First-principles data

compound; theory; log10 of the selectivity ratio in favor of oxide
Me2BSMe at 150 °C; B3LYP-D3(BJ) saddle energies with OrbMol vibrations in transition-state theory; 0.52
SiMe(iPr)2(NMe2), 250 °C; B3LYP-D3(BJ) energies with OrbMol vibrations in transition-state theory; 9.91
SiH2(CH3)[N(CH3)2] precursor at a process temperature of 300 °C; B3LYP-D3(BJ) energies with OrbMol vibrations in transition-state theory; 6.60
Si(t-Bu)2(OCH3)2 precursor at 280 °C; B3LYP-D3(BJ) saddle energies with OrbMol vibrations in transition-state theory; 4.61
SiF3(NHMe), 200 °C; B3LYP-D3(BJ) saddle energies with OrbMol vibrations in transition-state theory; 2.26
GeMe(OMe)2(NHMe), 200 °C; B3LYP-D3(BJ) saddle energies with OrbMol vibrations in transition-state theory; 6.33
Si(OMe)(NMe2)3, 220 °C; B3LYP-D3(BJ) energies with OrbMol vibrations in transition-state theory; 9.56
GeMe2(NHMe)2, 330 °C; B3LYP-D3(BJ) saddle energies with OrbMol vibrations in transition-state theory; 6.96
(dimethylamino)difluorosilane at 450 °C; B3LYP-D3(BJ) saddle energies with OrbMol vibrations in transition-state theory; 3.40
SiHF2(NMe2), 400 °C; B3LYP-D3(BJ) saddle energies with OrbMol vibrations in transition-state theory; 3.62
MeSi(NMe2)3 at 250 °C; B3LYP-D3(BJ) energies with OrbMol vibrations in transition-state theory; 9.98
SnMe3(OCH2CF3), 250 °C; B3LYP-D3(BJ) saddle energies with OrbMol vibrations in transition-state theory; 1.03